calcium scandium boride (CaScB4) (P6/mmm) was studied in PET-OMAD-S (machine-learned potential), where its bulk modulus B equals 145 GPa.
The (11-20) surface of Co2AgAl (P-6m2) (4.0 Å film) was studied in DFT-PBEsol, where its specific surface energy equals 1.81 J/m².
the Mg-Ir compound MgIr8 (I4/mmm) was studied in DFT-PBEsol, where its bulk modulus B equals 314 GPa.
Sn2Ge3S2Se3 (010) (Cm) (5.9 Å thick film) was studied in WC, where its ionization energy equals 4.53 eV.